Computed values

When Ta2WAl3 (R-3m) is calculated with rev-vdW-DF2, the calculated band-gap energy is 0.00 eV.

We ran N12 on K4PdPtS4 (Cm) and found that its calculated band-gap energy is 1.05 eV.

We ran DFT-HSE06 on monoclinic Pb6S3SeTe2 (C2/m, no. 12) and found that its calculated band-gap energy is 0.78 eV.

We ran DFT-HSE06 on stannite Cu2HgGeS4 (I-42m) (-1% biaxial strain in the (110) plane) and found that its calculated band-gap energy is 1.18 eV. Measurements on unstrained Cu2HgGeS4 (high-temperature orthorhombic, Pmn21) find a band gap of 1.6 eV.